Relaxed structures from a DFT study of these cases, among others:
- the reaction HCl(g) → HCl(surface, split or whole) on initially bare α-MoO3(010), after adsorbing 0.8 HCl per nm²
- the reaction HCl(g) → HCl(surface, split or whole) on initially bare α-MoO3(010), after adsorbing 1.5 HCl per nm²
- the removal of one surface atom as H2O(g) on initially bare α-MoO3(010), after adsorbing 1.5 HCl per nm²
- the reaction HCl(g) → HCl(surface, split or whole) on initially bare α-MoO3(010), after adsorbing 3.1 HCl per nm²
- the removal of one surface atom as H2O(g) on initially bare α-MoO3(010), after adsorbing 3.1 HCl per nm²
- the reaction HCl(g) → HCl(surface, split or whole) on initially bare α-MoO3(010), after adsorbing 5.4 HCl per nm²
- the removal of one surface atom as H2O(g) on initially bare α-MoO3(010), after adsorbing 5.4 HCl per nm²
- the reaction HCl(g) → HCl(surface, split or whole) on initially bare α-MoO3(010), after adsorbing 7.0 HCl per nm²

They can include metastable forms and reference structures, such as a clean host or a free molecule. Learned potentials proposed many of the starting structures, and made any amorphous part.

The surface at one coverage (ClHMo18O54), relaxed in r2SCAN+rVV10 with the first 27 atoms held:
74
Lattice="11.0355 0 0 0 11.7096 0 0 0 26" pbc="T T F"
O 2.753 3.767 2
O 6.432 3.767 2
O 10.111 3.767 2
O 2.753 7.671 2
O 6.432 7.671 2
O 10.111 7.671 2
O 2.753 11.574 2
O 6.432 11.574 2
O 10.111 11.574 2
Mo 2.754 3.602 3.657
Mo 6.432 3.602 3.657
Mo 10.111 3.602 3.657
Mo 2.754 7.505 3.657
Mo 6.432 7.505 3.657
Mo 10.111 7.505 3.657
Mo 2.754 11.409 3.657
Mo 6.432 11.409 3.657
Mo 10.111 11.409 3.657
O 2.754 1.868 3.876
O 6.432 1.868 3.876
O 10.111 1.868 3.876
O 2.754 5.771 3.876
O 6.432 5.771 3.876
O 10.111 5.771 3.876
O 2.754 9.674 3.876
O 6.432 9.674 3.876
O 10.111 9.674 3.876
O 0.907 0 4.197
O 4.596 0.001 4.155
O 8.283 0.001 4.237
O 0.91 3.895 4.199
O 4.59 3.903 4.187
O 8.271 3.903 4.21
O 0.913 7.797 4.195
O 4.594 7.798 4.196
O 8.271 7.801 4.2
O 2.779 0.004 5.927
O 6.424 -0.001 5.935
O 2.744 3.909 6.043
O 6.429 3.922 6.003
O 10.089 3.856 6.035
O 2.748 7.782 6.034
O 6.445 7.818 6.037
O 10.104 7.805 6.028
O 10.119 11.688 6.044
O 8.159 1.942 6.269
O 4.606 2.052 6.316
O 0.882 5.912 6.342
O 4.598 5.93 6.346
O 0.917 9.823 6.322
O 4.579 9.824 6.311
O 8.302 9.87 6.334
O 0.936 2.015 6.379
O 8.282 5.95 6.392
Mo 4.638 0.307 6.507
Mo 8.257 4.215 6.531
Mo 0.988 0.276 6.567
Mo 0.899 4.178 6.578
Mo 4.584 4.192 6.566
Mo 0.913 8.091 6.56
Mo 4.59 8.1 6.563
Mo 8.274 8.131 6.564
Mo 8.321 0.283 6.663
O 1.286 0.038 8.187
O 4.554 0.118 8.159
O 8.229 3.948 8.177
O 0.897 4.035 8.237
O 4.606 4.029 8.224
O 0.906 7.937 8.22
O 4.594 7.957 8.224
O 8.28 7.991 8.225
O 7.273 11.535 8.168
Cl 9.611 1 8.56
H 7.692 11.658 9.031

The surface at one coverage (ClHMo18O54), relaxed in r2SCAN+rVV10 with the first 27 atoms held:
74
Lattice="11.0355 0 0 0 11.7096 0 0 0 26" pbc="T T F"
O 2.753 3.767 2
O 6.432 3.767 2
O 10.111 3.767 2
O 2.753 7.671 2
O 6.432 7.671 2
O 10.111 7.671 2
O 2.753 11.574 2
O 6.432 11.574 2
O 10.111 11.574 2
Mo 2.754 3.602 3.657
Mo 6.432 3.602 3.657
Mo 10.111 3.602 3.657
Mo 2.754 7.505 3.657
Mo 6.432 7.505 3.657
Mo 10.111 7.505 3.657
Mo 2.754 11.409 3.657
Mo 6.432 11.409 3.657
Mo 10.111 11.409 3.657
O 2.754 1.868 3.876
O 6.432 1.868 3.876
O 10.111 1.868 3.876
O 2.754 5.771 3.876
O 6.432 5.771 3.876
O 10.111 5.771 3.876
O 2.754 9.674 3.876
O 6.432 9.674 3.876
O 10.111 9.674 3.876
O 0.917 0 4.197
O 4.59 0 4.198
O 0.916 3.898 4.203
O 4.591 3.896 4.193
O 8.273 3.9 4.191
O 0.914 7.803 4.192
O 4.593 7.806 4.189
O 8.272 7.804 4.192
O 8.271 11.707 4.187
O 6.435 3.898 6.025
O 10.113 3.897 6.026
O 2.752 7.798 6.024
O 6.434 7.797 6.028
O 10.11 7.798 6.027
O 6.434 11.706 6.019
O 10.106 11.705 6.012
O 2.752 3.894 6.056
O 2.753 11.706 6.053
O 8.273 2.029 6.337
O 0.914 5.926 6.326
O 4.589 5.931 6.31
O 8.273 5.928 6.342
O 0.913 9.83 6.329
O 4.594 9.827 6.332
O 8.271 9.833 6.338
O 0.91 2.026 6.379
O 4.596 2.029 6.384
Mo 0.906 0.285 6.57
Mo 4.596 0.288 6.575
Mo 8.271 0.293 6.559
Mo 0.912 4.196 6.568
Mo 4.6 4.201 6.574
Mo 8.272 4.194 6.565
Mo 0.914 8.098 6.558
Mo 4.593 8.094 6.559
Mo 8.271 8.098 6.564
O 0.846 0.082 8.221
O 4.642 0.082 8.226
O 8.275 0.127 8.216
O 8.275 4.031 8.223
O 0.88 4.063 8.236
O 4.647 4.097 8.234
O 0.916 7.934 8.216
O 4.59 7.926 8.216
O 8.272 7.936 8.222
H 1.874 2.904 9.791
Cl 2.804 2.03 9.92

The surface at one coverage (Cl2H2Mo18O54), relaxed in r2SCAN+rVV10 with the first 27 atoms held:
76
Lattice="11.0355 0 0 0 11.7096 0 0 0 26" pbc="T T F"
O 2.753 3.767 2
O 6.432 3.767 2
O 10.111 3.767 2
O 2.753 7.671 2
O 6.432 7.671 2
O 10.111 7.671 2
O 2.753 11.574 2
O 6.432 11.574 2
O 10.111 11.574 2
Mo 2.754 3.602 3.657
Mo 6.432 3.602 3.657
Mo 10.111 3.602 3.657
Mo 2.754 7.505 3.657
Mo 6.432 7.505 3.657
Mo 10.111 7.505 3.657
Mo 2.754 11.409 3.657
Mo 6.432 11.409 3.657
Mo 10.111 11.409 3.657
O 2.754 1.868 3.876
O 6.432 1.868 3.876
O 10.111 1.868 3.876
O 2.754 5.771 3.876
O 6.432 5.771 3.876
O 10.111 5.771 3.876
O 2.754 9.674 3.876
O 6.432 9.674 3.876
O 10.111 9.674 3.876
O 0.913 7.788 4.032
O 0.914 3.895 4.213
O 4.59 3.856 4.204
O 8.27 3.889 4.196
O 4.62 7.774 4.216
O 8.249 7.824 4.217
O 4.587 11.668 4.208
O 8.281 11.696 4.204
O 0.914 11.68 4.277
O 6.431 0.002 6.048
O 2.751 3.929 6.046
O 6.428 3.851 6.046
O 10.102 3.877 6.021
O 2.802 7.812 5.975
O 10.077 7.806 5.998
O 2.73 11.662 6.048
O 6.433 7.797 6.075
O 10.154 11.634 6.085
O 4.55 1.887 6.345
O 0.92 2.017 6.322
O 8.309 1.983 6.306
H 2.221 8.53 6.308
O 4.602 5.787 6.381
O 8.258 5.909 6.352
O 0.791 5.956 6.44
H 10.713 7.13 6.352
O 4.603 9.722 6.382
O 8.263 9.843 6.378
Mo 0.923 0.327 6.535
Mo 8.27 0.262 6.588
Mo 4.582 3.63 6.586
Mo 8.276 4.176 6.557
Mo 0.907 4.261 6.568
Mo 4.604 7.526 6.586
Mo 8.272 8.096 6.569
Mo 4.603 11.456 6.593
O 1.101 9.692 6.998
O 8.224 0.172 8.249
O 4.589 3.784 8.245
O 0.904 3.989 8.222
O 8.289 3.982 8.214
O 4.538 7.753 8.241
O 8.31 7.871 8.222
O 0.917 0.165 8.251
O 4.6 11.641 8.25
Mo 0.803 9.589 8.727
Cl 0.91 7.398 9.143
O 10.253 9.976 9.066
Cl 2.331 10.265 10.23

The surface at one coverage (Cl2H2Mo18O54), relaxed in r2SCAN+rVV10 with the first 27 atoms held:
76
Lattice="11.0355 0 0 0 11.7096 0 0 0 26" pbc="T T F"
O 2.753 3.767 2
O 6.432 3.767 2
O 10.111 3.767 2
O 2.753 7.671 2
O 6.432 7.671 2
O 10.111 7.671 2
O 2.753 11.574 2
O 6.432 11.574 2
O 10.111 11.574 2
Mo 2.754 3.602 3.657
Mo 6.432 3.602 3.657
Mo 10.111 3.602 3.657
Mo 2.754 7.505 3.657
Mo 6.432 7.505 3.657
Mo 10.111 7.505 3.657
Mo 2.754 11.409 3.657
Mo 6.432 11.409 3.657
Mo 10.111 11.409 3.657
O 2.754 1.868 3.876
O 6.432 1.868 3.876
O 10.111 1.868 3.876
O 2.754 5.771 3.876
O 6.432 5.771 3.876
O 10.111 5.771 3.876
O 2.754 9.674 3.876
O 6.432 9.674 3.876
O 10.111 9.674 3.876
O 0.914 3.902 4.187
O 4.593 3.901 4.19
O 8.271 3.901 4.189
O 0.917 7.807 4.202
O 4.591 7.804 4.199
O 8.272 7.806 4.193
O 0.915 11.699 4.198
O 4.59 11.702 4.196
O 8.272 11.704 4.191
O 2.755 3.896 6.025
O 6.433 3.897 6.027
O 10.109 3.895 6.023
O 6.442 7.801 6.019
O 10.107 7.804 6.006
O 6.433 11.704 6.013
O 10.106 11.704 6.034
O 2.753 7.805 6.057
O 2.752 11.699 6.067
O 0.915 2.032 6.304
O 4.59 2.027 6.325
O 8.273 2.035 6.325
O 0.912 5.922 6.315
O 4.594 5.926 6.329
O 8.273 5.929 6.328
O 0.906 9.831 6.412
O 4.601 9.831 6.379
O 8.272 9.83 6.363
Mo 0.907 0.304 6.58
Mo 4.597 0.295 6.576
Mo 8.265 0.302 6.562
Mo 0.914 4.19 6.555
Mo 4.593 4.192 6.561
Mo 8.272 4.195 6.56
Mo 0.91 8.089 6.57
Mo 4.601 8.092 6.574
Mo 8.275 8.095 6.554
O 0.861 0.215 8.241
O 4.664 0.169 8.234
O 8.229 0.157 8.22
O 0.912 4.034 8.214
O 4.591 4.033 8.219
O 8.275 4.038 8.219
O 0.841 7.85 8.218
O 4.665 7.89 8.224
O 8.305 7.901 8.217
H 9.557 8.798 9.836
Cl 2.736 9.883 9.822
H 1.462 9.728 9.947
Cl 10.085 9.929 10.142

The surface at one coverage (Cl4H4Mo18O54), relaxed in r2SCAN+rVV10 with the first 27 atoms held:
80
Lattice="11.0355 0 0 0 11.7096 0 0 0 26" pbc="T T F"
O 2.753 3.767 2
O 6.432 3.767 2
O 10.111 3.767 2
O 2.753 7.671 2
O 6.432 7.671 2
O 10.111 7.671 2
O 2.753 11.574 2
O 6.432 11.574 2
O 10.111 11.574 2
Mo 2.754 3.602 3.657
Mo 6.432 3.602 3.657
Mo 10.111 3.602 3.657
Mo 2.754 7.505 3.657
Mo 6.432 7.505 3.657
Mo 10.111 7.505 3.657
Mo 2.754 11.409 3.657
Mo 6.432 11.409 3.657
Mo 10.111 11.409 3.657
O 2.754 1.868 3.876
O 6.432 1.868 3.876
O 10.111 1.868 3.876
O 2.754 5.771 3.876
O 6.432 5.771 3.876
O 10.111 5.771 3.876
O 2.754 9.674 3.876
O 6.432 9.674 3.876
O 10.111 9.674 3.876
O 0.914 7.79 4.04
O 0.918 3.923 4.234
O 4.588 3.889 4.202
O 8.27 3.896 4.192
O 4.62 7.82 4.199
O 8.243 7.819 4.203
O 4.587 11.708 4.209
O 8.279 11.702 4.208
O 0.914 11.67 4.261
O 2.84 7.771 5.945
O 6.433 0.027 6.036
O 2.761 3.925 6.043
O 6.436 3.863 6.028
O 10.095 3.94 5.965
O 6.433 7.811 6.033
O 10.015 7.769 5.952
O 0.904 2.009 6.136
O 2.729 11.688 6.074
O 10.144 11.688 6.096
O 4.562 2.018 6.346
O 8.31 2.014 6.272
O 4.643 5.937 6.356
O 8.215 5.93 6.401
H 2.112 8.284 6.39
H 10.745 8.276 6.398
O 4.606 9.869 6.351
O 8.257 9.879 6.378
Mo 8.277 4.199 6.537
Mo 0.905 4.266 6.517
Mo 4.599 0.289 6.574
Mo 8.274 0.298 6.567
Mo 0.925 0.355 6.573
Mo 4.599 4.211 6.556
O 0.918 5.941 6.552
Mo 4.611 8.128 6.56
Mo 8.247 8.133 6.57
Cl 0.907 9.537 7.248
O 4.634 0.141 8.239
O 8.226 0.234 8.239
O 0.774 3.831 8.169
O 8.358 3.935 8.192
O 4.619 4.031 8.219
O 4.56 7.965 8.223
O 8.291 7.962 8.232
O 0.974 0.529 8.287
H 0.253 2.946 9.385
H 10.039 2.089 9.874
Cl 2.765 2.189 9.926
O 10.952 2.32 10.096
Cl 2.53 10.55 10.33
Mo 1.234 0.636 10.544
Cl 10.273 11.251 10.451
O 1.281 0.894 12.177

The surface at one coverage (Cl4H4Mo18O54), relaxed in r2SCAN+rVV10 with the first 27 atoms held:
80
Lattice="11.0355 0 0 0 11.7096 0 0 0 26" pbc="T T F"
O 2.753 3.767 2
O 6.432 3.767 2
O 10.111 3.767 2
O 2.753 7.671 2
O 6.432 7.671 2
O 10.111 7.671 2
O 2.753 11.574 2
O 6.432 11.574 2
O 10.111 11.574 2
Mo 2.754 3.602 3.657
Mo 6.432 3.602 3.657
Mo 10.111 3.602 3.657
Mo 2.754 7.505 3.657
Mo 6.432 7.505 3.657
Mo 10.111 7.505 3.657
Mo 2.754 11.409 3.657
Mo 6.432 11.409 3.657
Mo 10.111 11.409 3.657
O 2.754 1.868 3.876
O 6.432 1.868 3.876
O 10.111 1.868 3.876
O 2.754 5.771 3.876
O 6.432 5.771 3.876
O 10.111 5.771 3.876
O 2.754 9.674 3.876
O 6.432 9.674 3.876
O 10.111 9.674 3.876
O 8.271 3.878 4.061
O 0.926 3.909 4.212
O 4.582 3.908 4.213
O 0.913 7.798 4.199
O 4.596 7.796 4.205
O 8.269 7.75 4.239
O 0.913 11.697 4.208
O 4.594 11.697 4.209
O 8.271 11.668 4.199
O 2.752 3.876 5.991
O 2.748 7.778 6.04
O 10.117 7.79 6.032
O 2.754 11.708 6.039
O 6.438 3.845 6.074
O 10.103 3.842 6.063
O 6.43 7.779 6.07
O 6.442 11.707 6.078
O 10.1 11.707 6.08
O 0.894 2.023 6.327
O 4.613 2.022 6.335
H 7.039 4.59 6.307
H 9.499 4.593 6.276
O 8.271 9.686 6.257
O 0.915 9.833 6.342
O 4.596 9.827 6.337
H 7.482 2.439 6.38
H 9.059 2.438 6.372
O 0.883 5.906 6.394
O 4.613 5.909 6.401
O 8.271 1.87 6.512
O 8.293 5.828 6.453
Mo 0.914 0.289 6.571
Mo 4.593 0.287 6.571
Mo 0.951 4.172 6.582
Mo 4.554 4.174 6.593
Mo 8.274 7.546 6.563
Mo 0.913 8.1 6.575
Mo 4.583 8.095 6.584
Mo 8.271 11.392 6.618
O 0.94 0.137 8.229
O 4.571 0.125 8.229
O 1.058 3.959 8.231
O 4.421 3.958 8.237
O 8.325 7.837 8.243
O 0.921 7.951 8.232
O 4.522 7.964 8.24
O 8.269 11.417 8.282
Cl 9.815 5.532 9.443
Cl 6.683 5.674 9.364
Mo 8.373 7.068 10.415
O 9.583 8.213 10.51
Cl 6.682 8.589 10.619
Cl 8.321 6.192 12.455

The surface at one coverage (Cl7H7Mo18O54), relaxed in r2SCAN+rVV10 with the first 27 atoms held:
86
Lattice="11.0355 0 0 0 11.7096 0 0 0 26" pbc="T T F"
O 2.753 3.767 2
O 6.432 3.767 2
O 10.111 3.767 2
O 2.753 7.671 2
O 6.432 7.671 2
O 10.111 7.671 2
O 2.753 11.574 2
O 6.432 11.574 2
O 10.111 11.574 2
Mo 2.754 3.602 3.657
Mo 6.432 3.602 3.657
Mo 10.111 3.602 3.657
Mo 2.754 7.505 3.657
Mo 6.432 7.505 3.657
Mo 10.111 7.505 3.657
Mo 2.754 11.409 3.657
Mo 6.432 11.409 3.657
Mo 10.111 11.409 3.657
O 2.754 1.868 3.876
O 6.432 1.868 3.876
O 10.111 1.868 3.876
O 2.754 5.771 3.876
O 6.432 5.771 3.876
O 10.111 5.771 3.876
O 2.754 9.674 3.876
O 6.432 9.674 3.876
O 10.111 9.674 3.876
O 0.897 3.848 4.042
O 0.902 7.767 4.039
O 0.899 11.669 4.028
O 4.627 0.009 4.238
O 4.628 3.915 4.211
O 4.626 7.824 4.189
O 8.248 0.006 4.309
O 8.248 3.908 4.301
O 8.248 7.833 4.268
O 2.812 3.881 5.941
O 2.815 11.69 5.922
O 10.034 0.047 6.043
O 6.452 3.855 6.013
O 10.003 3.897 6.038
O 2.891 7.801 6.025
O 6.449 7.784 5.955
O 9.954 7.822 6.011
O 6.455 11.703 6.033
O 4.654 2.001 6.263
O 4.668 5.901 6.344
O 8.24 1.992 6.443
H 2.203 3.274 6.45
O 8.227 5.894 6.418
Mo 8.305 8.111 6.434
O 8.226 9.837 6.427
O 4.679 9.86 6.375
Mo 4.646 0.283 6.464
Mo 8.38 0.275 6.467
Mo 4.629 4.185 6.481
Mo 8.34 4.186 6.452
Mo 4.568 8.116 6.497
H 2.201 11.448 6.651
H 0.204 2.637 6.775
O 1.025 2.499 7.274
H 1.089 1.56 7.528
H 2.124 7.375 7.585
O 4.329 0.16 8.159
O 4.471 3.912 8.157
O 4.538 7.863 8.218
O 1.772 0.015 8.332
H 1.467 3.721 8.476
O 1.915 7.178 8.53
H 1.8 6.193 8.604
Cl 8.223 3.884 8.678
Cl 8.161 7.785 8.66
Cl 8.259 11.691 8.697
O 1.922 4.472 8.911
O 2.996 9.702 9.569
Mo 2.782 0.307 9.712
O 2.864 2.033 9.745
Mo 3.233 8.042 10.027
O 3.726 5.934 10.085
Mo 3.32 4.239 10.213
Cl 5.316 3.344 10.895
Cl 4.706 11.61 10.948
O 2.061 7.806 11.19
Cl 5.112 8.268 11.252
Cl 1.334 11.634 11.383
O 2.458 4.105 11.636

The surface at one coverage (Cl7H7Mo18O54), relaxed in r2SCAN+rVV10 with the first 27 atoms held:
86
Lattice="11.0355 0 0 0 11.7096 0 0 0 26" pbc="T T F"
O 2.753 3.767 2
O 6.432 3.767 2
O 10.111 3.767 2
O 2.753 7.671 2
O 6.432 7.671 2
O 10.111 7.671 2
O 2.753 11.574 2
O 6.432 11.574 2
O 10.111 11.574 2
Mo 2.754 3.602 3.657
Mo 6.432 3.602 3.657
Mo 10.111 3.602 3.657
Mo 2.754 7.505 3.657
Mo 6.432 7.505 3.657
Mo 10.111 7.505 3.657
Mo 2.754 11.409 3.657
Mo 6.432 11.409 3.657
Mo 10.111 11.409 3.657
O 2.754 1.868 3.876
O 6.432 1.868 3.876
O 10.111 1.868 3.876
O 2.754 5.771 3.876
O 6.432 5.771 3.876
O 10.111 5.771 3.876
O 2.754 9.674 3.876
O 6.432 9.674 3.876
O 10.111 9.674 3.876
O 0.897 7.754 4.041
O 0.895 11.684 4.034
O 0.899 3.858 4.06
O 4.631 0.031 4.198
O 4.618 3.894 4.226
O 4.629 7.8 4.165
O 8.252 0.006 4.301
O 8.252 3.903 4.31
O 8.241 7.826 4.29
O 2.865 7.772 5.938
O 2.807 11.679 5.904
O 6.446 0.003 5.989
O 10.013 0.049 6.034
O 6.436 3.859 6.034
O 6.419 7.765 6.007
O 9.96 7.852 6.005
O 2.774 3.904 6.065
O 10.024 3.884 6.058
O 4.638 9.83 6.07
H 2.146 0.625 6.28
O 8.223 2 6.416
H 2.275 3.121 6.428
O 8.246 5.884 6.396
Mo 8.311 8.102 6.442
Mo 4.625 0.228 6.484
Mo 8.354 0.282 6.457
O 4.567 1.97 6.509
Mo 8.37 4.175 6.455
H 1.794 5.195 6.496
O 4.611 5.915 6.479
H 1.905 6.802 6.544
Mo 4.542 8.146 6.452
O 8.194 9.826 6.467
Mo 4.67 4.179 6.607
H 0.397 1.788 6.663
O 1.326 1.842 6.923
O 1.407 5.998 6.954
H 1.405 1.661 7.895
H 1.746 5.926 7.926
O 4.524 11.46 8.121
O 4.417 8.288 8.198
O 4.659 3.95 8.271
Cl 1.911 9.783 8.353
Cl 8.29 0.046 8.689
Cl 8.212 3.88 8.681
Cl 8.26 7.696 8.655
O 2.444 5.714 9.215
O 2.039 1.392 9.392
Mo 3.748 9.638 9.754
Cl 5.986 9.713 10.18
Mo 3.327 5.183 10.605
Cl 5.456 5.935 10.635
O 3.341 11.117 10.626
Mo 3.071 1.437 10.769
O 3.263 3.385 10.755
O 3.261 8.429 10.786
Cl 5.393 1.409 10.916
O 2.546 5.787 11.954
O 2.163 1.304 12.169

The surface at one coverage (Cl9H9Mo18O54), relaxed in r2SCAN+rVV10 with the first 27 atoms held:
90
Lattice="11.0355 0 0 0 11.7096 0 0 0 26" pbc="T T F"
O 2.753 3.767 2
O 6.432 3.767 2
O 10.111 3.767 2
O 2.753 7.671 2
O 6.432 7.671 2
O 10.111 7.671 2
O 2.753 11.574 2
O 6.432 11.574 2
O 10.111 11.574 2
Mo 2.754 3.602 3.657
Mo 6.432 3.602 3.657
Mo 10.111 3.602 3.657
Mo 2.754 7.505 3.657
Mo 6.432 7.505 3.657
Mo 10.111 7.505 3.657
Mo 2.754 11.409 3.657
Mo 6.432 11.409 3.657
Mo 10.111 11.409 3.657
O 2.754 1.868 3.876
O 6.432 1.868 3.876
O 10.111 1.868 3.876
O 2.754 5.771 3.876
O 6.432 5.771 3.876
O 10.111 5.771 3.876
O 2.754 9.674 3.876
O 6.432 9.674 3.876
O 10.111 9.674 3.876
O 0.903 3.862 4.045
O 0.898 7.764 4.069
O 0.904 11.656 4.054
O 4.63 0.012 4.213
O 4.626 3.913 4.194
O 4.623 7.818 4.203
O 8.252 0.013 4.273
O 8.245 3.92 4.271
O 8.247 7.818 4.287
O 2.89 0.053 5.949
O 2.82 7.82 5.946
O 2.877 3.817 5.977
O 6.431 3.878 5.973
O 9.962 3.938 5.994
O 6.432 7.77 5.994
O 9.971 7.777 6.038
O 6.448 11.655 5.962
O 9.966 11.677 6.035
O 4.617 5.91 6.286
O 4.639 9.793 6.348
Mo 8.296 0.277 6.438
O 4.706 1.994 6.431
O 8.221 1.992 6.408
Mo 8.31 4.181 6.438
O 8.192 5.9 6.444
O 8.214 9.78 6.432
Mo 4.551 0.268 6.453
Mo 4.554 4.183 6.477
H 1.756 6.938 6.451
Mo 4.539 8.065 6.464
Mo 8.283 8.067 6.454
H 1.594 9.47 6.522
H 0.289 10.298 6.567
H 1.861 2.832 6.71
H 0.15 6.923 6.688
O 0.994 6.466 6.973
O 0.952 9.867 7.132
O 1.268 2.488 7.457
H 1.495 1.546 7.73
H 1.229 6.729 7.924
H 1.543 11.003 7.963
H 1.498 3.141 8.224
O 4.485 4.042 8.227
O 4.431 7.818 8.189
O 4.452 11.697 8.23
O 1.837 0.128 8.493
Cl 8.248 3.852 8.665
Cl 8.214 7.772 8.679
Cl 8.141 11.688 8.668
O 2.067 4.188 9.135
O 2.023 7.377 9.099
O 3.106 9.779 9.665
Mo 3.207 0.256 9.777
O 3.256 1.954 9.775
Mo 3.307 8.093 9.996
Mo 3.506 4.248 10.102
O 3.823 5.918 10.261
Cl 5.564 3.383 10.792
Cl 5.497 8.185 10.821
Cl 5.073 11.602 11.033
Cl 1.819 11.654 11.55
Cl 2.547 3.821 12.109
Cl 2.397 7.997 12.056

The surface at one coverage (Cl9H9Mo18O54), relaxed in r2SCAN+rVV10 with the first 27 atoms held:
90
Lattice="11.0355 0 0 0 11.7096 0 0 0 26" pbc="T T F"
O 2.753 3.767 2
O 6.432 3.767 2
O 10.111 3.767 2
O 2.753 7.671 2
O 6.432 7.671 2
O 10.111 7.671 2
O 2.753 11.574 2
O 6.432 11.574 2
O 10.111 11.574 2
Mo 2.754 3.602 3.657
Mo 6.432 3.602 3.657
Mo 10.111 3.602 3.657
Mo 2.754 7.505 3.657
Mo 6.432 7.505 3.657
Mo 10.111 7.505 3.657
Mo 2.754 11.409 3.657
Mo 6.432 11.409 3.657
Mo 10.111 11.409 3.657
O 2.754 1.868 3.876
O 6.432 1.868 3.876
O 10.111 1.868 3.876
O 2.754 5.771 3.876
O 6.432 5.771 3.876
O 10.111 5.771 3.876
O 2.754 9.674 3.876
O 6.432 9.674 3.876
O 10.111 9.674 3.876
O 0.899 3.861 4.048
O 0.895 7.756 4.066
O 0.898 11.677 4.052
O 4.634 0.038 4.196
O 4.622 3.897 4.226
O 4.63 7.79 4.173
O 8.248 0.017 4.278
O 8.249 3.913 4.303
O 8.249 7.828 4.301
O 2.846 0.023 5.915
O 9.961 -0.001 6.014
O 2.863 3.88 6.01
O 6.439 3.875 6.018
O 10.013 3.927 6.029
O 2.873 7.766 5.961
O 6.445 7.769 5.997
O 9.974 7.848 6.027
O 4.671 9.806 6.04
O 6.464 11.693 5.972
Mo 8.276 0.31 6.443
H 1.771 0.756 6.431
O 8.226 2.025 6.399
Mo 8.367 4.194 6.445
O 8.239 5.907 6.41
Mo 8.281 8.105 6.446
Mo 4.542 0.227 6.478
O 4.684 5.945 6.504
Mo 4.556 8.139 6.455
O 8.188 9.817 6.485
H 0.138 0.83 6.619
O 4.664 1.961 6.575
H 2.125 3.904 6.648
Mo 4.676 4.201 6.611
H 0.153 7.144 6.662
H 1.816 7.183 6.664
O 0.985 1.3 6.872
O 0.966 6.701 7.058
H 1.153 1.268 7.867
H 0.907 6.767 8.049
O 4.473 11.367 8.116
O 4.463 8.324 8.196
O 4.631 3.996 8.284
Cl 1.896 9.8 8.313
Cl 0.8 3.991 8.541
Cl 8.272 0.095 8.678
Cl 8.224 3.886 8.672
Cl 8.211 7.717 8.658
O 1.787 1.232 9.313
H 3.815 5.252 9.383
O 3.048 5.815 9.585
Mo 3.774 9.745 9.698
H 3.357 6.632 10.01
Cl 0.292 6.796 10.026
Cl 5.994 9.86 10.213
O 3.251 11.146 10.616
O 3.333 8.454 10.674
Mo 2.688 1.413 10.773
O 2.505 3.362 10.78
Mo 1.309 4.732 10.755
Cl 4.962 1.716 11.051
O 11 4.075 11.471
O 1.718 1.104 12.102
Cl 2.184 5.863 12.529

The surface at one coverage (Cl14H14Mo18O54), relaxed in r2SCAN+rVV10 with the first 27 atoms held:
100
Lattice="11.0355 0 0 0 11.7096 0 0 0 26" pbc="T T F"
O 2.753 3.767 2
O 6.432 3.767 2
O 10.111 3.767 2
O 2.753 7.671 2
O 6.432 7.671 2
O 10.111 7.671 2
O 2.753 11.574 2
O 6.432 11.574 2
O 10.111 11.574 2
Mo 2.754 3.602 3.657
Mo 6.432 3.602 3.657
Mo 10.111 3.602 3.657
Mo 2.754 7.505 3.657
Mo 6.432 7.505 3.657
Mo 10.111 7.505 3.657
Mo 2.754 11.409 3.657
Mo 6.432 11.409 3.657
Mo 10.111 11.409 3.657
O 2.754 1.868 3.876
O 6.432 1.868 3.876
O 10.111 1.868 3.876
O 2.754 5.771 3.876
O 6.432 5.771 3.876
O 10.111 5.771 3.876
O 2.754 9.674 3.876
O 6.432 9.674 3.876
O 10.111 9.674 3.876
O 0.901 3.863 4.046
O 0.902 7.771 4.051
O 0.904 11.668 4.057
O 4.624 0.009 4.195
O 4.618 3.897 4.186
O 4.616 7.813 4.213
O 8.25 0.013 4.278
O 8.257 3.916 4.296
O 8.246 7.812 4.285
O 9.984 0.009 6.024
O 2.776 3.892 6.038
O 6.451 3.871 5.971
O 10.011 3.935 6.04
O 6.41 7.734 5.987
O 2.803 7.789 5.997
O 2.857 11.659 5.952
O 6.416 11.697 5.961
O 9.968 7.833 6.055
O 4.579 5.886 6.324
Mo 4.582 0.279 6.45
Mo 8.334 0.281 6.433
O 4.579 2.018 6.358
O 8.224 1.999 6.407
H 2.231 3.094 6.44
H 1.848 5.015 6.355
H 1.892 6.681 6.36
Mo 8.311 8.097 6.447
O 4.635 9.758 6.366
O 8.177 9.812 6.376
H 1.955 10.577 6.363
H 1.539 1.256 6.508
Mo 8.363 4.186 6.455
O 1.273 5.867 6.499
O 8.223 5.902 6.453
Mo 4.577 8.035 6.494
H 1.884 8.946 6.461
Mo 4.675 4.157 6.557
O 1.401 9.795 6.76
O 1.328 2.08 6.977
H 0.846 5.898 7.393
H 1.549 9.914 7.736
H 1.637 1.944 7.891
O 4.556 0.001 8.168
O 4.771 3.994 8.218
O 4.472 7.805 8.228
Cl 8.175 3.833 8.665
Cl 8.118 7.87 8.67
Cl 8.194 11.664 8.653
O 2.099 4.16 8.794
O 2.181 10.925 8.987
O 2.216 8.383 9.122
O 2.828 1.745 9.349
Cl 11.005 6.184 9.273
Mo 3.265 0.205 9.867
Mo 3.498 7.97 10.133
O 4.288 9.725 10.242
Mo 1.626 4.746 10.273
O 2.667 6.256 10.386
Cl 5.462 6.799 10.659
Cl 5.423 0.735 10.816
Cl 10.937 3.305 10.77
H 5.101 9.823 10.787
H 6.085 2.809 11.456
Cl 2.981 3.69 11.768
Cl 2.323 0.115 11.924
Cl 7.058 9.454 11.885
Cl 6.939 3.606 12.026
H 7.52 10.663 11.999
H 8.238 1.774 12.187
Cl 8.985 0.709 12.257
Cl 2.789 8.415 12.305
H 1.36 6.975 12.634
Cl 0.503 5.976 12.661
